We ran DFT-PBEsol on CaZrCo4Si4 [C2/m] (uniaxially strained by -2.25% along [010]) and found that its mean atomic volume is 13.6 Å^3/atom.